Calculated properties

RbLiCdS2 (space group P3m1) / r2SCAN meta-GGA / electron band mass 0.24 m₀